{"formula": "C7H14Ag2N4S2", "sg": "P-1", "xc": "r²SCAN+rVV10", "hole density of states mass [m_e]": 5.7, "effective density of valence states at 300 K [per cm³]": 3.4e+20, "distance to the next valence band [eV]": 0.20}